DFT results

1. Ru/Si-terminated CsCl-type RuSi(110) with one Ru atom replaced by O at a depth of 2.2 Å, structural relaxation displaces oxygen from the site: rev-vdW-DF2 (remark: this method missed its lab check on pure metals; metastable, as the impurity lies over 1 eV lower away from the site) energy to replace one ruthenium atom with oxygen, using gaseous H₂O minus H₂ as the source and solid ruthenium as the sink 3.15 eV, segregation energy relative to the equivalent site 4.2 Å below the surface (negative if this site is favored) -0.34 eV
2. substitutional Br on one Si site 0.5 Å below the Si-terminated (112) surface of tetragonal WSi₂, structural relaxation displaces bromine from the site: r²SCAN+rVV10 on rescaled rev-vdW-DF2 geometries (remark: the same calculation in rev-vdW-DF2 missed its lab check on pure metals) formation energy of substitutional Br on the Si site relative to HBr(g) − 1/2 H₂(g) and Si(s) -0.61 eV, segregation energy relative to the equivalent site 4.4 Å below the surface (negative if this site is favored) -5.05 eV
3. single Pt-for-Si substitution 4.9 Å under the mixed Ni–Si termination of NiSi(111), lattice constants ordered b < a < c: r²SCAN+rVV10 on rescaled rev-vdW-DF2 geometries (remark: the same calculation in rev-vdW-DF2 missed its lab check on pure metals) substitution energy of Pt for Si relative to bulk Pt and bulk Si 1.49 eV
4. one Pt atom filling a single Si vacancy in the top atomic layer of the Si-terminated (011) facet of PtSi, lattice constants ordered b < a < c: BEEF-vdW on rescaled rev-vdW-DF2 geometries (remark: the same calculation in rev-vdW-DF2 missed its lab check on pure metals) substitution energy of Pt for Si relative to bulk Pt and bulk Si 0.97 eV, segregation energy relative to the equivalent site 5.1 Å below the surface (negative if this site is favored) -0.04 eV
5. substitutional Mo at the Ru site 1.3 Å below the Al-terminated RuAl(100) surface: RPBE on rescaled rev-vdW-DF2 geometries (remark: the same calculation in rev-vdW-DF2 missed its lab check on pure metals) substitution energy of Mo for Ru relative to bulk Mo and bulk Ru 1.72 eV, segregation energy relative to the equivalent site 4.3 Å below the surface (negative if this site is favored) 0.67 eV
6. one F atom filling a single Si vacancy in the top atomic layer of the Si-terminated (011) facet of IrSi, b < a < c setting, F relaxes off-site: r²SCAN+rVV10 on rescaled rev-vdW-DF2 geometries (remark: the same calculation in rev-vdW-DF2 missed its lab check on pure metals; metastable, as a structure with a displaced host atom lies lower) formation energy of substitutional F on the Si site relative to HF(g) − 1/2 H₂(g) and Si(s) 2.53 eV, segregation energy relative to the equivalent site 4.5 Å below the surface (negative if this site is favored) -1.90 eV
7. Si-terminated NbSi₂(101̄2) surface with one Si atom at 4.1 Å depth replaced by Mo: RPBE on rescaled rev-vdW-DF2 geometries (remark: the same calculation in rev-vdW-DF2 missed its lab check on pure metals) substitution energy of Mo for Si relative to bulk Mo and bulk Si 2.15 eV
8. B in place of one Cu atom in the top plane of the Cu(100) surface: rev-vdW-DF2 (remark: this method missed its lab check on pure metals) reaction energy of B-for-Cu substitution by BH₃ gas, with 3/2 H₂(g) and solid Cu as by-products 0.16 eV, segregation energy relative to the equivalent site 5.4 Å below the surface (negative if this site is favored) -0.57 eV
9. substitutional F at the Ta site 3.3 Å below the Si-terminated TaSi₂(101̄2) surface, structural relaxation displaces fluorine from the site: r²SCAN+rVV10 on rescaled rev-vdW-DF2 geometries (remark: the same calculation in rev-vdW-DF2 missed its lab check on pure metals; a host atom moved far off its site; metastable, as the impurity lies lower away from the site) formation energy of substitutional F on the Ta site relative to HF(g) − 1/2 H₂(g) and Ta(s) 4.32 eV, segregation energy relative to the equivalent site 4.2 Å below the surface (negative if this site is favored) -0.20 eV
10. Ru in place of one W atom 3.1 Å below the W(100) surface: BEEF-vdW on rescaled rev-vdW-DF2 geometries (remark: the same calculation in rev-vdW-DF2 missed its lab check on pure metals) substitution energy of Ru for W relative to bulk Ru and bulk W 0.76 eV, segregation energy relative to the equivalent site 4.6 Å below the surface (negative if this site is favored) 0.19 eV
11. W in place of one Si atom in the top plane of the Si-terminated MnP-type RhSi(011) surface, lattice constants ordered b < a < c: rev-vdW-DF2 (remark: this method missed its lab check on pure metals; magnetic, but relaxed without spin) substitution energy of W for Si relative to bulk W and bulk Si 3.67 eV
12. Sn_Si in the surface plane of C54-TiSi₂(111) (Si termination), a < b < c setting: rev-vdW-DF2 (remark: this method missed its lab check on pure metals; the clean surface is partly reconstructed) ΔE_sub for host + α-Sn(s) → Sn-substituted host + Si(s) -0.28 eV, segregation energy relative to the equivalent site 4.4 Å below the surface (negative if this site is favored) -1.58 eV
13. Al-terminated NiAl(100) surface with one Al atom at 5.7 Å depth replaced by N, structural relaxation displaces nitrogen from the site: rev-vdW-DF2 (remark: this method missed its lab check on pure metals; the clean slab may be magnetic; run without spin, though it may be magnetic) reaction energy of N-for-Al substitution by NH₃ gas, with 3/2 H₂(g) and solid Al as by-products 4.15 eV
14. Sn in place of one Mo atom 4.1 Å below the Si-terminated Mo3Si(110) surface: BEEF-vdW on rescaled rev-vdW-DF2 geometries (remark: the same calculation in rev-vdW-DF2 missed its lab check on pure metals) ΔE_sub for host + α-Sn(s) → Sn-substituted host + Mo(s) 2.90 eV
15. substitutional Pd on one Si site 2.5 Å below the Si-terminated (112) surface of tetragonal MoSi₂: r²SCAN+rVV10 on rescaled rev-vdW-DF2 geometries (remark: the same calculation in rev-vdW-DF2 missed its lab check on pure metals) substitution energy of Pd for Si relative to bulk Pd and bulk Si 1.92 eV, segregation energy relative to the equivalent site 4.4 Å below the surface (negative if this site is favored) -0.52 eV
16. substitutional Al at the Si site 5.4 Å below the Sc-terminated ScSi(010) surface, axes c < a < b: RPBE on rescaled rev-vdW-DF2 geometries (remark: the same calculation in rev-vdW-DF2 missed its lab check on pure metals; run without spin, though it may be magnetic) substitution energy of Al for Si relative to bulk Al and bulk Si 0.82 eV
17. B_Rh defect 2.2 Å below the Rh(111) surface, structural relaxation displaces boron from the site: rev-vdW-DF2 (remark: this method missed its lab check on pure metals) reaction energy of B-for-Rh substitution by BH₃ gas, with 3/2 H₂(g) and solid Rh as by-products -0.30 eV, segregation energy relative to the equivalent site 4.3 Å below the surface (negative if this site is favored) -0.54 eV
18. Re on Ti's site in amorphous Ti42C17N41, mean over sites: RPBE on r²SCAN geometries (remark: not checked against measurements; a learned potential made the glass) E_sub with μ_Re and μ_Ti set to the bulk elements 3.18 eV
19. O_Ru defect 0.3 Å below the Ru(101̄1) surface, structural relaxation displaces oxygen from the site: RPBE on rescaled rev-vdW-DF2 geometries (remark: the same calculation in rev-vdW-DF2 missed its lab check on pure metals; metastable, as the impurity lies lower away from the site) energy to replace one ruthenium atom with oxygen, using gaseous H₂O minus H₂ as the source and solid ruthenium as the sink 1.06 eV, segregation energy relative to the equivalent site 4.4 Å below the surface (negative if this site is favored) -3.02 eV
20. Sc_Ir defect 2.2 Å below the Ir(111) surface: rev-vdW-DF2 (remark: this method missed its lab check on pure metals) substitution energy of Sc for Ir relative to bulk Sc and bulk Ir -2.75 eV, segregation energy relative to the equivalent site 4.4 Å below the surface (negative if this site is favored) -0.63 eV
21. S in place of one Mo atom 1.4 Å below the Mo(100) surface, S relaxes off the site: RPBE on rescaled rev-vdW-DF2 geometries (remark: the same calculation in rev-vdW-DF2 missed its lab check on pure metals; metastable, as a structure with a displaced host atom lies over 1 eV lower) energy to replace one molybdenum atom with sulfur, using gaseous H₂S minus H₂ as the source and solid molybdenum as the sink 1.14 eV, segregation energy relative to the equivalent site 4.6 Å below the surface (negative if this site is favored) -1.05 eV
22. W on Ru's site in amorphous Ru70Ta30, mean over sites: r²SCAN (remark: not checked against measurements; a learned potential made the glass) E_sub with μ_W and μ_Ru set to the bulk elements 0.47 eV
23. single Ru-for-Ti substitution 3.8 Å under the mixed Si–Ti termination of Ti₅Si₃(0001): BEEF-vdW on rescaled rev-vdW-DF2 geometries (remark: the same calculation in rev-vdW-DF2 missed its lab check on pure metals) substitution energy of Ru for Ti relative to bulk Ru and bulk Ti -0.17 eV
24. niobium replacing one silicon atom in the topmost atomic plane of the cobalt/silicon-terminated (100) surface of CoSi: BEEF-vdW on rescaled rev-vdW-DF2 geometries (remark: the same calculation in rev-vdW-DF2 missed its lab check on pure metals; the clean slab may be magnetic) substitution energy of Nb for Si relative to bulk Nb and bulk Si 1.02 eV